Computed values

trigonal Ba3SrZn3F14 (P31m) / PBEsol / energy of mixing from Sr4Zn3F14 and Ba4Zn3F14 in the P-62m structure -8.334 meV/atom